At the r2SCAN+rVV10 level, one Pb atom on a substrate-free 1T-ZrS2 single layer with an isolated S vacancy in the upper atomic plane of S (as adsorbed, bottom-side approach) (remark: the spin state depends on the k-mesh) shows a Pb magnetic moment (Hirshfeld) of 0.06 Bohr magnetons and a spin moment of the whole cell (N↑ − N↓) of 2 Bohr magnetons.